Simulation summary

We ran r²SCAN on Y2RhCu3Ge4 (P-4m2, No. 115) and found that its 4d-projected local density of states at the Fermi level per eV per yttrium atom is 0.58, its 4d-projected local density of states at the Fermi level per eV per rhodium atom is 0.90, its 3d-projected local density of states at the Fermi level per eV per copper atom is 0.13, its 4s-projected local density of states at the Fermi level per eV per germanium atom is 0.060 and its 4p-projected local density of states at the Fermi level per eV per germanium atom is 0.32.